Calculated properties

isolated Au adatom on an h-BN monolayer; r2SCAN+rVV10 (remark: this method missed its lab check on barriers); lowest hopping diffusion barrier 0.100 eV
cubic hafnium mononitride (HfN) (Fm$\bar{3}$m), Pd-on-Hf substitution (Pd$_\text{Hf}$); r²SCAN (remark: not checked against measurements); heat of solution of palladium (references: bulk Pd and bulk Hf) 3.54 eV
gaseous Li(O2CH), name: (formato)lithium; binary-encounter-Bethe (BEB) theory on Hartree-Fock orbitals with an ωB97M-V threshold (remark: this method missed its lab check); σ$_{max}$ (total electron-impact ionization) 6.15 Å²
hydroxylated (0001) surface of hexagonal La$_{2}$O$_{3}$ with 10.0 OH groups per nm², N atom (in C7H11NZr; bonded to 2 C and Zr; accepting an H bond from O) of the adsorbed product of the step O-H* + O-Zr(C5H5)(NMe2)2* → (O)2Zr(C5H5)(NMe2)* + HNMe2 (earlier: ZrCp(NMe2)3 binds at O-H and loses NMe2 as HNMe2), adsorbate coverage of 0.83 per nm²; HSE06 ΔSCF on r2SCAN+rVV10 geometries (remark: not checked against measurements; one of several forms of this termination; the surface is metastable, as it has a lower form; the product may have lower forms; a little less sure, as it converged slowly); N 1s core-level binding-energy shift relative to N bonded to 2 C and Zr in gaseous ZrCp(NMe2)3, averaged over 3 such atoms -1.80 eV
dissociation of adsorbed SiH$_{3}$Cl into adsorbed SiH$_{3}$ and adsorbed Cl on Si-terminated MnP-type RhSi(011) (axes b < a < c) precovered with 12.6 Si atoms/nm², surface cell area 1.58 nm²; r2SCAN+rVV10//rev-vdW-DF2 (remark: not checked against measurements; the surface itself rearranges; the search may have missed a lower arrangement of the layer); ΔE$_{r}$ (each adsorbed species calculated separately) -0.88 eV
cubic zirconium mononitride (ZrN) (Fm$\bar{3}$m), Mg diffusion via vacancies, substituting for Zr, as a complex with a vacant Zr site; r²SCAN (remark: this method missed its lab check); extrinsic diffusion activation energy (fixed vacancy concentration) 4.09 eV
non-polar orthorhombic (Pbcn) HfO2 with Se on 3.12% of the anion sites, Hf$_{32}$O$_{62}$Se$_{2}$ supercell, cell shape and volume relaxed to zero stress; HSE06 on r2SCAN+rVV10 geometries (remark: not checked against measurements); theoretical bandgap energy (counting any defect levels) 4.0 eV
freestanding (111)-oriented ZrO$_{2}$ thin film 6 cation layers thick, cut from the ferroelectric orthorhombic Pca2_1 phase, polar axis c, 1 OH⁻ on the positive face and 1 H⁺ on the negative face, with 2 Gd for Zr and 1 O vacancy per 46 Å² cell, dopants in the outermost cation layer at the positive face; LDA on r2SCAN+rVV10 geometries (remark: not checked against measurements; includes a lasting rearrangement of the host; sensitive to the arrangement of H); vacuum-level offset of the doped film minus that of the undoped film (positively polarized surface relative to negatively polarized surface) -0.80 eV
amorphous InGaZnO4 with 6.9 OH per nm², band of the antisymmetric Si-Cl stretch of Cl bonded to Si (2 modes per cell) at the reacting site after the step O-Si(SiCl3)Cl2* + H2O → O-Si(SiCl3)Cl(OH)* + HCl (earlier: Si2Cl6 binds at O-H and loses Cl as HCl; SiCl3 = trichlorosilyl), 1.2 nm² cell; r2SCAN+rVV10 (remark: not checked against measurements; one small patch, and a learned potential made the glass; the product may have lower forms); I$_{IR}$ per cell (E ⊥ surface) 49 km/mol
amorphous In-Ga-Zn-O (In:Ga:Zn = 10:1:1), O atom (bonded to 1 In and 2 Ga; 2.77 Å from the defect) at an O vacancy holding two H (charge 0; as two H on metals; the missing O was bonded to 2 Ga and 1 Zn; nearest metals Ga at 1.6 Å, Ga at 2.1 Å, Zn at 2.1 Å, Ga at 3.2 Å and In at 3.5 Å); LAK on r2SCAN geometries (remark: such values missed their lab check; a learned potential made the glass; includes a lasting rearrangement of the glass); ¹⁷O quadrupolar coupling constant C_Q 5.94 MHz
amorphous In-Ga-Zn-O (In:Ga:Zn = 1:3:6), Ga atom (neighbours O at 1.86, 1.89 and 1.91 Å; H at 2.09 Å; nearest metal Zn at 3.07 Å; 2.09 Å from the defect) with the most spin in its sphere at an O vacancy holding one H (charge 0; as H on metal; the missing O was bonded to 2 Ga and 2 Zn; nearest metals Ga at 1.8 Å, Ga at 2.1 Å, Zn at 2.5 Å, Zn at 2.9 Å and Zn at 2.9 Å); r²SCAN (remark: a learned potential made the glass; this form is never the stable one in HSE06); atomic s spin population ρ$_{s}$ in the PAW sphere 0.076 electrons; spin-up minus spin-down p occupancy of the atom's PAW sphere 0.079 electrons; atomic d spin population ρ$_{d}$ within the PAW radius 0.007 electrons
amorphous In-Zn-O with In:Zn = 1:2, Zn atom (neighbours O at 1.95, 1.99 and 2.07 Å; H at 1.62 Å; nearest metal Zn at 2.95 Å; 1.62 Å from the defect) at an O vacancy holding two H (charge 0; as two H on metals; the missing O was bonded to 2 In and 2 Zn; nearest metals Zn at 1.9 Å, In at 2.4 Å, Zn at 2.6 Å, In at 2.8 Å and Zn at 3.0 Å); r²SCAN (remark: such values missed their lab check; a learned potential made the glass); ⁶⁷Zn NMR quadrupolar coupling parameter C_Q 18.4 MHz; quadrupolar asymmetry 0.68